Simulation summary

With r2SCAN+U, we obtain for LiCeO2 in P2_1/c (remark: the magnetic order is undecided) a net magnetic moment of 0.25 μB per atom. Calculations on Y(OH)Se·H2O in Pma2 with r2SCAN+rVV10 yield a net magnetic moment of 0.00 μB per atom. With r2SCAN, we obtain for CoSi2 in Cmce a net magnetic moment of 0.00 μB per atom. With r2SCAN, we obtain for LuHfB8 in Cmmm a net magnetic moment of 0.00 μB per atom.